First-principles data

formula  space group  theory  remark  lowest photon energy with direct absorption coefficient α<sub>dir</sub> ≥ 1 μm⁻¹ [eV]  theoretical absorption onset energy minus bandgap [eV]  lowest photon energy with direct absorption coefficient α<sub>dir</sub> ≥ 10 μm⁻¹ [eV]  absorption coefficient at 589 nm from direct transitions [per μm]  theoretical maximum power conversion efficiency of a 0.5 μm thick solar cell from direct absorption [%]
TlPrS<sub>2</sub>O<sub>8</sub>  R-3  r2SCAN shifted to the HSE06 gap  4f levels left out  6.74  0.18  6.94  0.00  0.0